DFT results

- a-HfO₂ (6.7 OH/nm²), C atom (in C7H11HfN; bonded to H, 2 C and Hf; one of 5 alike) of the adsorbed product of the step O-H* + O-Hf(C5H5)(NMe2)2* → (O)2Hf(C5H5)(NMe2)* + HNMe2 (earlier: HfCp(NMe2)3 binds at O-H and loses NMe2 as HNMe2), 0.84 nm⁻² coverage: r2SCAN on r2SCAN+rVV10 geometries (remark: one small patch, and a learned potential made the glass; the product may have lower forms) Bader atomic charge q(C) in the electronic ground state -0.24 e, Bader charge of C with the core hole (hole charge included) -1.28 e, extra electrons in the adsorbate's Bader volumes with the core hole relative to the ground state (overestimate of charge transfer) 0.20, range (max − min) of C 1s shifts over like atoms in the initial-state approximation 0.12 eV
- cubic zinc sulfide, Cl-vacancy pair (Cl_S–V_S), ground-state configuration in each charge state: HSE06 (remark: the pair may not be bound; energies and stresses disagree on it; not checked against measurements) pressure coefficient of the (+3/+1) transition level relative to the valence band maximum -127 meV/GPa, linear pressure coefficient of E_CBM − ε(+3/+1) 190 meV/GPa
- hafnon (hafnium silicate), Si-H pair (Si_Hf–Hᵢ), charge +1, atom: O with 2 Si at 1.67 to 1.69 Å and 1 Hf at 2.19 Å, 1.7 Å from the defect: HSE06 ΔSCF on r2SCAN geometries (remark: such values missed their lab check) O 1s core-level binding energy shift from the defect-free crystal 1.83 eV
- H interstitial in an amorphous In-Ge mixed oxide (In:Ge = 5:1 by moles of metal), 155-atom cell, configuration 1: DD-PBE0 (remark: a learned potential made the glass; the activation energy is too high, to judge by measurements on In-Ga-Zn oxides) long-range migration barrier from the lowest-energy site, charge state +1 0.93 eV
- 4H-silicon carbide, Be-O pair (Be_Si–O_C), 4H polytype, charge 0, on the C site with 4 Si at 1.88 to 1.90 Å and the Si site with 4 C at 1.88 to 1.89 Å, atom: Be with 3 C at 1.79 to 1.80 Å, part of the defect: r2SCAN ΔSCF (remark: such values missed their lab check, which had only other elements; functionals differ on Be's initial-state shifts) initial-state Be 1s binding-energy shift with respect to the Be_Si defect with charge -2 1.13 eV, final-state component of the Be 1s CLS (vs. Be_Si with q = -2) 0.34 eV
- hexagonal lanthanum oxide, Sn substitutional on La (Sn_La), M_tot = 1 μ_B at q = -2, M_tot = 0 μ_B at q = -3: HSE06 (remark: one charge is never the lowest (negative U); the same atoms are lower as another defect) triple acceptor level (2-/3-) above Ev 4.21 eV, triple acceptor level (2-/3-) below Ec 1.03 eV
- amorphous gallium zinc oxide with an atomic Ga:Zn ratio of 1:1, O atom (bonded to 4 Zn; 3.37 Å from the defect) at an O vacancy (charge 0; the missing O was bonded to 1 Ga and 3 Zn; nearest metals Zn at 1.5 Å, Zn at 1.6 Å, Zn at 1.9 Å, Ga at 1.9 Å and Zn at 3.7 Å): r2SCAN (remark: such values missed their lab check; a learned potential made the glass) oxygen-17 quadrupolar coupling C_Q -1.97 MHz, electric-field-gradient (EFG) asymmetry η 0.85
- amorphous InGaZnO₄ capped with amorphous Al₂O₃, O atom (bonded to 2 Ga at 1.78 to 1.95 Å and 1 Al at 1.94 Å; 3.9 Å from the defect's centre; 0.8 Å into the amorphous InGaZnO4 from the interface) at an O vacancy with added 2 H (charge +2; 1.7 Å into the amorphous InGaZnO4 from the interface) in a stack: r2SCAN ΔSCF on HSE06 geometries (remark: atoms' shifts narrowly missed their lab check; one small model of the interface) core-level shift (CLS) of O 1s from its mean binding energy inside the pristine (defect-free) amorphous InGaZnO₄ 0.66 eV
- baddeleyite (zirconia), Pd substitutional on Zr (Pd_Zr), total spin moment of 2 μB in the +2 charge state and 1 μB in the +1 charge state, with a metastable structure in the +2 charge state: HSE06 (remark: the same atoms are lower as another defect; the host also self-traps holes; such energies were too low in their lab check) E_opt (vertical), hole photoionization to the valence band from charge +2 1.47 eV
- amorphous In-Zn oxide (In:Zn = 1:2), O atom (of a hydroxyl; neighbours Zn at 2.05 Å (which has 4 O), Zn at 2.12 Å (4 O), In at 2.25 Å (6 O); H at 0.971 Å; 0.97 Å from the defect) at interstitial H (charge +1; as a hydroxyl; nearest metals Zn at 2.4 Å, Zn at 2.5 Å, In at 2.7 Å, In at 2.7 Å and Zn at 3.0 Å): r2SCAN with half a core hole (remark: such values missed their lab check; a learned potential made the glass) O K-edge absorption onset shift relative to the same atom without the defect 2.59 eV, ΔE_centroid (O K-edge XAS, relative to the same atom without the defect) 1.29 eV
- silicon-I, substitutional I (I_Si), 1 × 10²⁰ cm⁻³ defects in the +2 charge state, 1 unpaired electron each, excluding scattering by free carriers: HSE06 (partly with r2SCAN force constants) + T-matrix and Boltzmann transport (remark: the same calculation in r2SCAN missed its lab check on dopants that give free carriers; leaves out scattering by the defect's spin or reorientation; from a small supercell, whose images affect the defect strongly) decrease in the lattice contribution to the thermal conductivity at 300 K 67 %, increase in thermal resistivity at 300 K 12 m K/kW
- the aqueous cleavage of the Si-O bond of Si(CH3)(OH)2-OSiH3 (a cluster model of a low-k organosilicate) by HF, 2 further explicit waters, etchant at 1 mol/L, associative path: LC-ωPBE-D3(BJ)/SMD//B3LYP-D4 (remark: this method missed its lab check; in ωB97M-V/SMD it lies below a neighboring minimum, so is no barrier from that side) TS3 free energy vs. free reactants (Si-O bond rupture, 25 °C) 52.6 kJ mol⁻¹